DFT results

Q: What does B3LYP-D4/C-PCM give for aqueous-phase scission of the silicon–germanium bond in Si(OH)₂F-GeH₃ (a molecular model for SiGe) by the F⁻ ion (3 extra explicit H2O, [etchant] = 1 M, associative pathway) (remark: this method missed its lab check; ωB97M-V's barriers for Ge and SiGe are far above those from measured etch rates)?
A: The free energy difference at 25 °C between the two points that fix the ωB97M-V barrier (upper minus lower) is 54.3 kJ/mol.

Q: What does r²SCAN+rVV10 give for a C atom (bonded to O, and to N and Ga of the surface) of intact adsorbed CO on clean GaN(10-10) surface (surface coverage 1.01 nm⁻²)?
A: The C-O bond distance is 1.19 Å, the C–N bond length to the surface is 1.38 Å, the C–Ga bond length to the surface is 2.00 Å and the height relative to the topmost heavy atom of the surface before adsorption is 1.2 Å.